First-principles data

HSE06 predicts that interstitial H near the interface of SiO2 on relaxed Si0.25Ge0.75(001) (1.5 Å into the amorphous SiO2 from interface 2, bonded to 1 O at charge +1, bonded to 1 Si at charge -1) (remark: one site in one model; the H stays a proton, with its electrons on the stack's own atoms; this method missed its lab check) has a trap energy ET − EV for the +1/0 transition, with respect to the Si0.25Ge0.75 valence band of 0.34 eV, a (+1/0) charge transition level below the CBM of Si0.25Ge0.75 of 0.49 eV, an E(+1/0) − EV, with EV of amorphous SiO2 of 4.72 eV and an E_CBM(a-SiO2) − ε(+1/0) of 2.75 eV.